Computed values

With PBEsol, we obtain for HfZr2Cu (P4/mmm) (+0.8% isotropic strain within the (001) plane) an average volume per atom of 19 A^3/atom.
Calculations on 3R-MoSe2 with optPBE-vdW yield an average volume per atom of 22 A^3/atom.
Calculations on TiMn2Ga (Fm-3m) with r²SCAN (remark: doubtful) yield an average volume per atom of 14 A^3/atom.
With PBEsol, we obtain for InGa2P2As (I-4m2) (at 6 GPa) an average volume per atom of 21 A^3/atom.
Calculations on Au5Cu (P4/mmm) with optB88-vdW yield an average volume per atom of 17 A^3/atom.
Calculations on MnPt5 (Cmmm) with PET-OMat-S (machine-learned potential) yield an average volume per atom of 15 A^3/atom.
Calculations on Ge2AlTaO6 (Pmm2) with SevenNet-0 (machine-learned potential) yield an average volume per atom of 12 A^3/atom.
Calculations on Ta2S5 (C2/c) with PBEsol yield an average volume per atom of 20 A^3/atom.
Calculations on ZnGa2SiN4 (I-42m) with PET-MAD-S 1.6 (machine-learned potential) yield an average volume per atom of 11 A^3/atom.
Calculations on Zr8AsP3 (I4mm) with MACE-MPA-0 (machine-learned potential) yield an average volume per atom of 18 A^3/atom.
Calculations on Cd3Hg2STe4 (Imm2) with PBEsol yield an average volume per atom of 32 A^3/atom.
Calculations on Gd2Cu2GeSn (P-6m2) with PBEsol yield an average volume per atom of 20 A^3/atom.